Relaxed structures from a DFT study of these cases:
- an O vacancy with added 2 H near the interface of amorphous HfO2 on amorphous SiO2
- an O vacancy near the interface of amorphous HfO2 on amorphous SiO2

They can include metastable forms and reference structures, such as a clean host or a free molecule. Learned potentials proposed many of the starting structures, and made any amorphous part.

A periodic cell (H2Hf40O149Si35), relaxed in HSE06:
226
Lattice="11 0 0 0 11 0 0 0 24.3671" pbc="T T T"
O 6.936 3.696 0.019
O 5.25 10.24 -0.002
Si 7.916 2.399 0.138
Hf 8.018 7.354 0.153
Hf 3.288 10.811 0.172
O 0.695 8.791 0.517
O 1.165 3.244 0.551
O 6.965 1.29 0.91
Hf 4.32 7.675 0.857
O 9.241 2.835 1.009
Hf 10.583 4.632 1.138
O 1.642 0.261 1.216
O 6.242 8.029 1.23
O 8.99 8.727 1.413
Hf 10.788 10.463 1.374
O 8.731 5.83 1.466
Hf 7.234 10.091 1.485
O 3.959 0.938 1.837
O 3.397 9.296 1.872
O 8.955 0.172 1.968
Hf 2.168 2.081 2.049
O 0.69 5.864 2.264
O 3.492 6.757 2.443
O 4.204 3.44 2.51
Hf 5.649 1.998 2.65
O 0.131 1.358 2.763
O 5.815 10.822 2.906
O 7.379 3.048 2.952
O 0.22 9.164 2.965
Hf 9.24 1.907 3.067
O 9.846 4.13 3.194
Hf 7.94 4.996 3.211
Hf 1.68 7.674 3.188
O 7.564 9.219 3.344
O 1.484 3.41 3.4
Hf 9.357 8.346 3.419
Hf 3.729 10.483 3.473
Hf 4.105 5.156 3.635
O 6.053 5.591 3.607
O 2.512 1.005 3.887
Hf 0.466 5.001 4.286
O 8.411 6.719 4.306
O 8.225 0.65 4.385
O 10.995 7.136 4.37
O 2.271 5.998 4.54
O 2.791 8.781 4.456
O 5.415 1.693 4.603
Hf 6.676 10.211 4.852
Hf 1.196 2.014 5.042
O 10.082 2.341 5.116
O 4.68 10.235 5.209
O 4.014 3.933 5.285
O 9.391 9.135 5.328
O 7.7 4.48 5.396
O 6.197 8.254 5.443
O 4.557 6.354 5.531
Hf 6.642 6.309 5.705
O 0.363 0.214 5.757
O 1.409 3.921 5.782
O 10.262 5.309 5.959
Hf 9.274 0.345 6.09
Hf 4.186 8.419 6.103
Hf 9.965 7.334 6.184
Hf 4.572 2.254 6.325
Hf 9.146 3.641 6.487
Hf 2.89 5.204 6.534
O 2.554 1.669 6.595
O 7.379 10.688 6.695
O 8.191 6.88 7.025
O 0.545 8.138 7.122
O 8.492 1.863 7.163
Hf 0.874 10.168 7.333
O 2.815 9.707 7.429
O 4.998 0.621 7.547
O 3.342 7.045 7.474
O 6.059 2.917 7.564
O 5.182 8.847 7.84
O 0.161 3.067 7.899
O 3.569 3.733 7.894
O 1.358 5.628 7.894
O 9.888 10.429 7.865
O 6.036 5.827 7.962
Hf 6.889 1.017 8.247
O 8.975 4.369 8.337
Hf 1.974 2.306 8.477
Hf 1.804 7.521 8.72
O 0.999 0.549 8.806
Hf 7.952 6.084 8.905
Hf 4.144 10.377 8.947
Hf 10.968 4.678 9.072
Hf 5.294 4.024 9.205
O 9.952 6.569 9.22
Hf 5.078 7.437 9.241
O 3.455 1.315 9.503
O 0.562 9.004 9.627
O 6.231 10.474 9.588
O 8.559 1.159 9.694
O 7.088 7.671 9.734
O 3.346 8.484 9.677
O 4.143 5.77 9.834
Hf 10.243 10.912 9.867
O 6.116 2.234 10.042
O 1.543 3.638 10.114
O 7.064 4.635 10.117
O 1.284 6.331 10.367
Hf 8.123 2.916 10.649
O 10.001 3.739 10.713
O 9.24 9.314 10.748
Hf 10.544 7.66 10.876
O 4.119 3.657 10.982
Hf 7.2 9.376 10.982
O 4.024 10.599 11.236
O 10.874 1.067 11.316
Hf 2.844 5.235 11.314
O 5.274 8.352 11.252
Hf 4.288 1.7 11.389
Hf 0.503 2.858 11.816
O 9.014 6.616 11.785
Si 4.295 9.3 12.155
O 7.423 10.884 12.206
O 2.462 1.752 12.389
O 7.921 2.439 12.495
H 1.846 4.148 12.521
O 0.521 7.449 12.571
O 5.508 1.563 12.907
O 7.351 8.155 12.937
O 3.016 8.708 12.942
O 3.503 6.045 12.997
Si 7.064 1.184 13.085
Si 8.459 6.963 13.237
O 10.698 3.711 13.36
O 5.292 9.696 13.403
Si 1.861 1.168 13.788
O 1.553 10.605 13.783
H 0.53 1.775 13.861
O 7.78 5.756 14.074
Si 0.134 7.277 14.114
Si 6.258 8.616 14.097
O 9.558 7.658 14.207
Si 2.238 9.239 14.273
Si 4.282 6.133 14.405
O 5.465 7.26 14.401
O 7.444 0.892 14.632
O 4.811 4.621 14.664
Si 10.778 4.294 14.83
O 0.307 5.818 14.763
O 1.111 8.285 14.898
O 2.792 1.592 15.007
O 7.136 9.304 15.251
O 9.306 4.091 15.435
Si 8.049 5.06 15.523
O 3.262 9.53 15.481
O 3.534 6.552 15.808
Si 7.662 10.772 15.753
O 0.716 3.538 15.885
Si 5.281 3.941 16.062
O 6.863 4.145 16.082
O 4.91 2.389 16.203
O 9.204 10.803 16.254
Si 3.443 1.796 16.465
O 8.421 6.188 16.624
O 0.359 1.16 16.964
Si 3.409 9.858 17.044
O 6.782 0.079 17.068
Si 0.92 2.678 17.227
O 3.476 0.427 17.269
O 4.497 4.65 17.289
Si 4.16 6.228 17.287
O 2.513 2.711 17.408
Si 9.975 0.496 17.499
O 5.617 6.879 17.566
O 4.836 9.356 17.564
O 2.312 9.166 17.99
Si 8.833 5.84 18.148
O 9.121 1.695 18.197
Si 6.133 10.096 18.152
O 8.848 4.26 18.394
O 3.139 6.7 18.43
O 10.216 6.564 18.527
O 0.213 3.218 18.577
O 7.06 8.839 18.576
O 10.243 10.418 18.665
Si 6.481 7.346 18.848
Si 9.651 3.014 18.981
O 7.721 6.397 19.142
Si 2.53 8.033 19.127
O 5.832 10.998 19.45
O 1.137 7.701 19.779
Si 10.629 7.232 19.936
O 5.655 7.208 20.206
Si 9.756 10.136 20.182
O 3.482 8.56 20.345
O 9.772 8.538 20.364
O 8.268 10.683 20.457
Si 6.839 0.394 20.64
O 9.446 2.88 20.585
O 7.011 1.988 20.726
O 10.49 6.129 21.116
Si 4.504 7.645 21.215
O 10.747 10.916 21.199
Si 8.142 2.806 21.547
O 3.691 6.354 21.733
O 7.598 4.278 21.902
O 6.151 10.9 22.008
O 5.267 8.451 22.415
O 0.914 1.907 22.548
Si 0.338 0.377 22.623
O 5.07 4.315 22.645
O 0.984 7.547 22.618
Si 10.647 6.582 22.667
O 2.486 4.153 22.783
Si 3.739 5.204 22.885
O 1.64 10.33 22.903
O 8.39 2.045 22.975
Si 6.576 4.651 23.11
O 9.384 7.421 23.144
Si 6.072 9.705 23.057
Si 1.904 2.812 23.476
Si 1.506 8.748 23.526
O 6.75 6.164 23.557
O 10.786 5.346 23.7
O 3.099 8.703 23.849
O 7.476 9.345 23.765
O 10.389 0.125 23.871
O 3.06 1.802 24.003
O 3.844 5.986 24.282

A periodic cell (H2Hf40O149Si35, charge +3, net moment 1 μB), relaxed in HSE06:
226
Lattice="11 0 0 0 11 0 0 0 24.3671" pbc="T T T"
Si 7.857 2.375 0.143
O 6.95 3.765 0.18
Hf 3.176 10.729 0.201
O 0.624 8.659 0.357
O 1.102 3.216 0.528
Hf 4.276 7.617 0.835
O 6.894 1.26 0.893
O 9.206 2.805 0.974
Hf 10.587 4.65 0.955
O 8.755 5.794 1.064
O 1.469 0.218 1.229
O 6.194 8.068 1.184
Hf 10.681 10.267 1.155
O 8.944 8.681 1.309
Hf 7.171 10.058 1.438
O 8.975 0.15 1.878
O 3.855 0.816 1.856
O 3.271 9.217 1.879
Hf 2.119 2.049 2.03
O 0.575 5.885 2.201
O 4.099 3.289 2.388
O 3.395 6.703 2.424
Hf 5.576 1.894 2.607
Hf 7.78 4.885 2.57
O 7.313 2.942 2.904
O 0.14 9.07 2.853
O 5.735 10.749 2.886
O 0.16 1.534 2.963
Hf 9.21 1.876 3
O 9.696 4.167 3.024
Hf 1.62 7.635 3.146
O 5.91 5.401 3.275
Hf 9.294 8.251 3.328
O 7.558 9.222 3.276
O 1.56 3.508 3.391
Hf 3.923 5.001 3.48
Hf 3.633 10.416 3.492
O 8.196 6.517 3.8
O 2.507 0.998 3.927
Hf 0.279 4.975 4.168
O 8.188 0.603 4.324
O 10.89 7.109 4.372
O 2.129 5.926 4.495
O 2.711 8.708 4.471
O 5.392 1.609 4.591
Hf 6.618 10.188 4.784
Hf 1.083 2.007 4.945
O 9.913 2.404 5.094
O 3.814 3.807 5.163
Hf 6.62 6.248 5.169
O 4.605 10.158 5.232
O 4.538 6.237 5.336
O 6.138 8.223 5.299
O 9.206 8.954 5.277
O 7.258 4.367 5.482
O 0.234 0.232 5.674
O 9.99 5.278 5.728
O 1.136 3.835 5.866
Hf 4.192 8.243 5.988
Hf 9.181 0.417 6.061
Hf 4.483 2.193 6.248
Hf 9.916 7.331 6.196
Hf 8.853 3.715 6.305
Hf 2.726 5.123 6.365
O 2.455 1.578 6.649
O 7.289 10.749 6.637
O 8.031 6.72 6.815
O 0.38 8.359 7.081
O 8.476 1.919 7.19
O 3.203 6.899 7.333
Hf 0.835 10.384 7.336
O 4.897 0.618 7.625
O 5.94 2.877 7.579
O 1.02 5.773 7.61
O 3.501 3.774 7.737
O 2.649 9.507 7.66
O 5.068 8.582 7.797
O 9.816 10.512 7.847
Hf 6.854 1.029 8.183
O 9.204 4.431 8.205
O 5.836 5.761 8.195
Hf 1.743 7.676 8.465
Hf 2.265 2.235 8.623
O 0.732 0.868 8.689
Hf 7.83 6.019 8.716
Hf 4.287 10.097 8.911
Hf 10.954 5.016 9.043
O 9.738 6.777 9.149
Hf 5.177 4.037 9.153
Hf 5.07 7.3 9.412
O 6.409 10.473 9.444
O 3.156 0.737 9.595
O 0.897 3.353 9.599
O 0.475 9.212 9.639
O 7.107 7.583 9.749
O 8.487 1.299 9.759
Hf 10.184 0.05 9.852
O 3.172 8.06 9.944
O 7.135 4.459 9.993
O 3.571 3.112 10.129
O 1.045 6.509 10.069
O 5.979 2.204 10.154
O 4.19 5.653 10.313
Hf 10.462 7.811 10.752
O 9.142 9.433 10.799
Hf 7.917 2.834 10.879
Hf 7.107 9.335 10.909
H 2.718 4.147 11.034
Hf 4.283 1.5 11.065
O 9.808 3.976 11.18
O 4.334 10.421 11.22
O 10.818 1.237 11.327
O 5.323 8.095 11.467
O 2.048 4.589 11.621
H 9.564 4.835 11.602
Hf 2.746 6.516 11.555
O 9.109 6.536 11.745
Hf 0.712 2.907 11.821
O 6.942 10.92 12.175
O 2.621 1.941 12.329
Si 4.461 9.198 12.257
O 0.757 7.262 12.364
O 7.196 2.442 12.656
O 3.006 8.677 12.771
O 7.423 8.109 12.999
Si 6.583 1.059 13.247
O 4.85 1.281 13.203
Si 8.531 6.908 13.194
O 3.616 6.213 13.305
O 5.294 9.516 13.619
Si 3.207 1.317 13.716
O 0.494 3.373 13.668
Si 0.304 7.285 13.947
O 2.483 10.891 13.868
O 7.893 5.66 13.983
O 9.729 7.608 14.023
Si 2.437 9.313 14.208
Si 6.404 8.51 14.259
O 1.045 8.598 14.532
O 0.58 5.854 14.622
O 7.095 0.79 14.728
Si 4.449 6.08 14.663
O 5.693 7.157 14.713
O 4.983 4.552 14.832
Si 0.159 4.303 14.943
O 3.002 2.184 15.017
O 9.573 4.089 15.123
O 7.352 9.276 15.307
Si 8.26 4.948 15.413
O 3.371 9.075 15.469
Si 7.776 10.778 15.798
O 9.344 0.108 16.026
O 7.139 3.973 16.029
O 3.625 6.382 16.029
Si 5.545 3.866 16.206
O 0.854 3.89 16.321
O 5.105 2.321 16.428
Si 3.561 1.865 16.532
O 8.588 6.117 16.476
O 3.321 0.319 16.794
Si 3.561 9.749 16.921
O 0.452 1.332 16.972
O 5.082 9.563 17.321
O 7.192 10.999 17.268
Si 10.032 0.668 17.408
Si 1.077 2.762 17.46
O 4.872 4.611 17.477
Si 4.244 6.103 17.505
O 2.681 2.657 17.609
O 5.531 7.021 17.809
Si 8.99 5.919 18.031
O 2.607 9.043 17.983
O 9.215 1.838 18.192
Si 6.26 10.126 18.23
O 9.177 4.369 18.342
O 10.294 6.8 18.348
O 10.171 10.486 18.502
O 3.108 6.468 18.588
O 0.396 3.138 18.874
O 7 8.851 18.877
O 7.82 6.385 19.003
Si 6.539 7.311 19.027
Si 9.781 3.084 19.065
Si 2.644 7.928 19.152
O 5.804 0.116 19.409
Si 10.674 7.374 19.807
O 1.187 7.866 19.751
Si 9.735 10.234 20.047
O 3.671 8.416 20.316
O 9.77 8.638 20.262
O 5.858 6.975 20.44
O 8.273 10.827 20.402
Si 6.813 0.487 20.611
O 9.397 2.973 20.635
O 6.945 2.084 20.728
O 10.495 6.183 20.903
O 10.796 10.974 21.031
Si 4.61 7.518 21.28
Si 8.082 2.868 21.562
O 3.733 6.277 21.808
O 7.577 4.329 22.014
O 6.113 10.927 21.95
Si 0.331 0.331 22.499
O 0.902 1.859 22.524
Si 10.657 6.544 22.474
O 1 7.5 22.457
O 5.268 8.44 22.458
O 2.473 4.079 22.784
O 5.051 4.198 22.772
O 1.626 10.276 22.839
Si 3.723 5.114 22.939
O 8.272 2.055 22.977
O 9.373 7.37 22.961
Si 6.002 9.765 23.021
Si 6.528 4.654 23.201
Si 1.499 8.673 23.398
Si 1.866 2.754 23.47
O 10.834 5.309 23.507
O 6.599 6.186 23.608
O 10.326 0.016 23.695
O 7.43 9.42 23.715
O 3.065 8.636 23.831
O 2.975 1.748 24.095
O 3.787 5.894 24.345
Hf 7.99 7.432 24.29
O 5.164 10.285 24.323

A periodic cell (Hf40O149Si35, charge +2), relaxed in r2SCAN:
224
Lattice="11 0 0 0 11 0 0 0 24.3671" pbc="T T T"
Hf 7.944 7.383 0.029
Si 7.868 2.367 0.116
O 6.902 3.694 0.081
Hf 3.161 10.752 0.187
O 0.627 8.668 0.424
O 1.082 3.245 0.545
Hf 4.25 7.635 0.843
O 6.91 1.237 0.872
O 9.21 2.792 0.973
Hf 10.525 4.642 1.024
O 1.456 0.253 1.212
O 8.663 5.774 1.232
O 6.17 8.056 1.218
Hf 10.675 10.295 1.2
O 8.937 8.686 1.361
Hf 7.172 10.071 1.456
O 3.851 0.846 1.826
O 8.964 0.157 1.919
O 3.248 9.246 1.874
Hf 2.115 2.08 2.024
O 0.554 5.898 2.227
O 4.105 3.33 2.366
O 3.364 6.729 2.423
Hf 5.577 1.922 2.559
O 7.301 2.966 2.868
Hf 7.787 4.932 2.87
O 0.143 9.131 2.91
O 5.717 10.767 2.875
O 0.149 1.558 2.951
Hf 9.204 1.899 3.021
O 9.725 4.147 3.097
Hf 1.597 7.663 3.161
O 7.535 9.262 3.315
O 1.579 3.532 3.395
O 5.88 5.489 3.353
Hf 9.284 8.314 3.39
Hf 3.914 5.03 3.485
Hf 3.636 10.442 3.482
O 2.498 1.011 3.889
O 8.2 6.636 3.991
Hf 0.307 4.996 4.219
O 8.173 0.648 4.35
O 10.877 7.132 4.392
O 2.136 5.963 4.523
O 2.721 8.734 4.476
O 5.419 1.639 4.55
Hf 6.594 10.258 4.805
Hf 1.099 2.023 4.954
O 9.932 2.427 5.145
O 3.857 3.845 5.146
O 7.414 4.412 5.254
Hf 6.571 6.31 5.331
O 6.116 8.281 5.332
O 9.206 9.018 5.335
O 4.582 10.24 5.258
O 4.505 6.299 5.413
O 0.226 0.228 5.612
O 10.036 5.291 5.797
O 1.181 3.85 5.867
Hf 4.155 8.334 6.047
Hf 9.176 0.423 6.092
Hf 4.516 2.222 6.217
Hf 9.889 7.339 6.226
Hf 8.872 3.726 6.342
Hf 2.755 5.159 6.41
O 2.504 1.595 6.553
O 7.242 10.8 6.672
O 8.011 6.697 6.871
O 0.455 8.293 7.01
O 8.499 1.924 7.244
Hf 0.833 10.342 7.247
O 3.3 6.907 7.44
O 6.031 2.893 7.516
O 2.715 9.546 7.505
O 4.848 0.697 7.701
O 3.579 3.765 7.672
O 1.11 5.706 7.715
O 5.133 8.669 7.839
O 9.821 10.43 7.785
O 5.876 5.742 8.134
O 9.239 4.437 8.249
Hf 6.862 1.054 8.27
O 0.731 0.869 8.528
Hf 1.755 7.677 8.478
Hf 2.298 2.235 8.556
Hf 7.886 6.031 8.805
Hf 4.205 10.158 8.911
Hf 5.209 3.992 9.129
O 9.788 6.837 9.086
Hf 10.975 4.971 9.189
Hf 5.042 7.241 9.316
O 0.935 3.294 9.475
O 6.306 10.396 9.487
O 3.054 0.715 9.609
O 0.531 9.226 9.554
O 7.077 7.612 9.695
Hf 10.257 0.069 9.804
O 8.503 1.258 9.778
O 3.284 8.277 9.764
O 3.6 3.09 10.024
O 7.126 4.485 10.013
O 5.996 2.183 10.1
O 1.091 6.578 10.076
O 4.156 5.665 10.245
Hf 10.498 7.84 10.738
O 9.207 9.474 10.77
Hf 8.083 2.915 10.871
Hf 7.201 9.343 10.934
Hf 4.253 1.543 11.043
O 9.889 3.799 11.045
O 4.261 10.48 11.223
O 0.005 1.097 11.268
O 5.337 8.214 11.277
O 1.752 4.595 11.648
Hf 2.641 6.226 11.602
O 9.047 6.686 11.642
Hf 0.641 2.928 11.805
Si 4.424 9.201 12.178
O 6.982 10.894 12.185
O 2.67 1.972 12.331
O 0.736 7.281 12.356
O 7.293 2.436 12.617
O 3.011 8.63 12.742
O 7.393 8.106 12.977
Si 8.53 6.91 13.139
Si 6.625 1.083 13.211
O 4.905 1.307 13.181
O 3.595 6.12 13.332
O 5.271 9.481 13.548
Si 3.244 1.308 13.692
O 0.471 3.234 13.717
O 7.904 5.658 13.946
Si 0.301 7.264 13.935
O 2.536 10.867 13.854
O 9.72 7.584 14.015
Si 6.366 8.496 14.232
Si 2.464 9.279 14.174
O 1.069 8.563 14.537
O 0.583 5.809 14.575
O 7.107 0.804 14.711
Si 4.442 6.037 14.682
O 5.674 7.131 14.697
Si 0.163 4.253 14.919
O 4.985 4.511 14.856
O 3.04 2.153 15.016
O 9.574 4.088 15.143
O 7.294 9.271 15.294
Si 8.265 4.962 15.393
O 3.401 9.035 15.446
Si 7.737 10.771 15.787
O 9.313 0.057 16.041
O 7.153 3.98 16.033
O 3.629 6.349 16.056
Si 5.562 3.83 16.226
O 0.869 3.879 16.315
Si 3.584 1.822 16.527
O 5.135 2.279 16.453
O 8.581 6.133 16.472
O 3.341 0.272 16.793
O 0.443 1.302 16.945
Si 3.547 9.693 16.909
O 7.123 10.994 17.25
Si 10.026 0.637 17.398
Si 1.085 2.731 17.433
O 5.047 9.48 17.38
O 4.877 4.565 17.504
Si 4.263 6.065 17.525
O 2.688 2.609 17.6
O 5.569 6.968 17.804
O 2.554 8.99 17.949
Si 8.998 5.904 18.022
O 9.203 1.807 18.18
Si 6.245 10.087 18.235
O 9.199 4.348 18.299
O 10.304 6.779 18.372
O 10.183 10.464 18.508
O 3.137 6.444 18.619
O 0.403 3.096 18.855
O 7.037 8.821 18.852
Si 9.786 3.061 19.038
O 7.838 6.345 19.027
Si 6.561 7.284 19.031
Si 2.64 7.907 19.151
O 5.794 0.06 19.435
Si 10.673 7.345 19.841
O 1.2 7.811 19.797
Si 9.739 10.219 20.054
O 3.683 8.443 20.287
O 9.782 8.624 20.286
O 5.854 6.976 20.442
O 8.27 10.798 20.398
Si 6.814 0.462 20.62
O 9.403 2.966 20.609
O 6.95 2.061 20.712
O 10.452 6.172 20.954
O 10.779 10.982 21.047
Si 4.6 7.537 21.272
Si 8.089 2.857 21.541
O 3.685 6.317 21.794
O 7.556 4.319 21.96
O 6.136 10.927 21.983
Si 0.287 0.338 22.528
Si 10.589 6.544 22.53
O 0.941 7.495 22.514
O 5.258 8.444 22.46
O 0.843 1.875 22.555
O 5.01 4.231 22.707
O 2.421 4.114 22.779
Si 3.686 5.142 22.921
O 1.586 10.282 22.862
O 8.321 2.043 22.95
O 9.312 7.373 23.029
Si 6.006 9.754 23.046
Si 6.504 4.636 23.155
Si 1.467 8.675 23.437
Si 1.826 2.784 23.476
O 10.742 5.302 23.565
O 6.598 6.165 23.592
O 10.282 0 23.721
O 3.046 8.643 23.822
O 7.421 9.393 23.757
O 2.959 1.775 24.064
O 3.771 5.912 24.335
O 5.147 10.275 24.336

A periodic cell (Hf40O149Si35, charge -1, net moment 1 μB), relaxed in r2SCAN:
224
Lattice="11 0 0 0 11 0 0 0 24.3671" pbc="T T T"
O 6.958 3.686 0.044
Si 7.931 2.379 0.161
Hf 8.03 7.341 0.169
Hf 3.296 10.809 0.165
O 1.193 3.239 0.545
O 0.729 8.776 0.543
O 6.971 1.269 0.917
Hf 4.32 7.665 0.861
O 9.263 2.811 1.022
Hf 10.587 4.615 1.15
O 1.639 0.293 1.192
O 6.244 8.015 1.231
O 9.012 8.711 1.416
Hf 10.801 10.463 1.391
O 8.726 5.814 1.472
Hf 7.244 10.086 1.493
O 3.97 0.929 1.821
O 3.398 9.297 1.864
O 8.966 0.162 1.977
Hf 2.198 2.099 2.06
O 0.677 5.87 2.257
O 3.485 6.751 2.441
O 4.176 3.421 2.491
Hf 5.649 1.988 2.657
O 0.138 1.357 2.796
O 5.822 10.811 2.908
O 7.38 3.037 2.956
O 0.223 9.175 2.983
Hf 9.239 1.9 3.098
O 9.845 4.122 3.205
Hf 7.932 4.992 3.242
Hf 1.673 7.672 3.188
O 7.56 9.187 3.337
O 1.488 3.428 3.393
Hf 9.36 8.33 3.429
Hf 3.74 10.477 3.476
Hf 4.081 5.138 3.643
O 6.033 5.559 3.614
O 2.52 1 3.879
Hf 0.445 5.006 4.306
O 8.414 6.705 4.32
O 8.211 0.63 4.382
O 10.987 7.137 4.385
O 2.786 8.781 4.45
O 2.253 6 4.537
O 5.39 1.702 4.595
Hf 6.685 10.167 4.87
Hf 1.179 2.001 5.028
O 10.064 2.334 5.129
O 4.692 10.221 5.208
O 3.964 3.916 5.265
O 9.362 9.129 5.332
O 7.708 4.467 5.42
O 6.197 8.216 5.452
O 4.539 6.329 5.552
O 0.35 0.189 5.717
O 1.372 3.914 5.786
Hf 6.615 6.268 5.757
O 10.246 5.316 5.99
Hf 9.259 0.331 6.1
Hf 4.171 8.408 6.116
Hf 9.938 7.33 6.212
Hf 4.54 2.252 6.329
Hf 9.162 3.625 6.546
O 2.522 1.663 6.574
Hf 2.856 5.195 6.555
O 7.368 10.66 6.706
O 8.166 6.87 7.054
O 0.532 8.119 7.139
O 8.454 1.852 7.151
Hf 0.884 10.15 7.296
O 3.259 7.062 7.448
O 2.835 9.751 7.362
O 4.986 0.609 7.519
O 6.03 2.929 7.543
O 9.889 10.413 7.845
O 0.075 3.051 7.882
O 3.545 3.724 7.868
O 1.326 5.587 7.922
O 5.161 8.82 7.852
O 6.002 5.822 7.964
Hf 6.86 1.042 8.257
O 8.904 4.315 8.416
Hf 1.932 2.289 8.479
O 1.014 0.505 8.778
Hf 1.748 7.471 8.767
Hf 4.114 10.394 8.932
Hf 7.917 6.095 8.953
Hf 10.931 4.646 9.121
Hf 5.255 4.03 9.212
O 9.921 6.559 9.216
Hf 5.006 7.423 9.272
O 3.463 1.353 9.467
O 3.28 8.501 9.648
O 6.194 10.487 9.584
O 8.55 1.165 9.671
O 0.528 8.967 9.659
O 4.018 5.763 9.799
O 7.028 7.675 9.751
Hf 10.229 10.904 9.859
O 6.134 2.248 10.001
O 1.537 3.606 10.044
O 7.01 4.669 10.155
O 1.197 6.291 10.414
Hf 8.152 2.954 10.606
O 9.999 3.801 10.815
O 9.194 9.311 10.751
Hf 10.5 7.644 10.906
O 4.147 3.688 10.992
Hf 7.157 9.391 10.978
O 10.879 1.119 11.204
O 5.191 8.357 11.247
O 3.966 10.619 11.195
Hf 4.26 1.72 11.4
Hf 2.762 5.203 11.373
O 8.918 6.641 11.764
Hf 0.595 2.865 11.89
Si 4.21 9.326 12.132
O 7.405 10.901 12.197
O 2.511 1.873 12.36
O 7.951 2.463 12.458
O 0.437 7.437 12.628
O 5.518 1.61 12.898
O 7.241 8.188 12.918
O 2.914 8.747 12.908
Si 7.074 1.224 13.056
O 3.383 5.979 13.098
Si 8.36 7.008 13.214
O 0.494 4.261 13.306
O 5.211 9.748 13.375
O 1.576 10.771 13.743
Si 1.614 1.399 13.773
O 7.661 5.806 14.041
Si 6.166 8.671 14.091
Si 0.032 7.425 14.181
O 9.433 7.749 14.181
Si 2.171 9.381 14.227
Si 4.248 6.121 14.445
O 5.354 7.329 14.414
O 7.469 0.942 14.608
O 4.905 4.652 14.676
Si 10.967 4.502 14.794
O 9.4 4.073 14.884
O 0.966 8.53 14.875
O 2.689 1.75 14.969
O 0.211 6.081 15.047
O 7.072 9.364 15.231
Si 8.132 4.939 15.338
O 3.247 9.51 15.432
Si 7.66 10.818 15.728
O 7.002 3.957 15.938
O 3.505 6.463 15.871
O 0.632 3.754 16.05
Si 5.394 3.887 16.022
O 4.901 2.364 16.161
O 9.206 10.815 16.242
Si 3.392 1.835 16.396
O 8.576 5.973 16.511
O 0.35 1.242 16.923
Si 3.396 9.865 16.988
O 6.806 0.157 17.057
O 3.357 0.443 17.188
Si 0.932 2.748 17.259
O 4.718 4.631 17.305
Si 4.228 6.175 17.306
O 2.532 2.775 17.401
Si 10 0.515 17.473
O 5.635 6.955 17.519
O 4.852 9.438 17.503
O 2.362 9.089 17.953
Si 8.904 5.774 18.074
Si 6.147 10.151 18.116
O 9.139 1.673 18.238
O 8.88 4.214 18.437
O 10.277 6.509 18.491
O 3.216 6.612 18.482
O 7.088 8.891 18.523
O 10.309 10.423 18.627
O 0.259 3.178 18.673
Si 6.532 7.387 18.789
Si 9.69 2.977 19.038
O 7.775 6.423 18.991
Si 2.585 7.976 19.11
O 5.843 0.015 19.442
O 1.187 7.654 19.774
Si 10.667 7.198 19.901
Si 9.793 10.123 20.137
O 5.75 7.22 20.18
O 3.541 8.535 20.316
O 9.806 8.518 20.297
O 8.299 10.669 20.41
Si 6.872 0.385 20.624
O 9.485 2.849 20.642
O 7.042 1.981 20.725
O 10.497 6.116 21.102
Si 4.573 7.627 21.186
O 10.762 10.892 21.187
Si 8.162 2.788 21.575
O 3.762 6.328 21.701
O 7.62 4.265 21.924
O 6.198 10.887 21.998
O 5.308 8.438 22.401
Si 0.333 0.353 22.625
O 0.901 1.891 22.558
O 0.989 7.524 22.628
O 5.085 4.283 22.669
Si 10.644 6.562 22.661
O 2.491 4.147 22.758
Si 3.756 5.19 22.872
O 1.641 10.311 22.904
O 8.395 2.015 22.996
Si 6.591 4.637 23.132
O 9.38 7.41 23.134
Si 6.098 9.698 23.056
Si 1.918 2.798 23.463
Si 1.521 8.727 23.535
O 6.751 6.158 23.562
O 10.772 5.32 23.695
O 3.12 8.688 23.831
O 7.498 9.34 23.776
O 10.378 0.085 23.869
O 3.093 1.786 23.946
O 3.837 5.982 24.267
O 5.26 10.237 24.353
